DFT results

Fe2Al (space group I41/amd), (110) surface, 7.6 Å film by HISS (remark: doubtful: it includes the strain energy of another functional's geometry) => surface energy 1.94 J/m2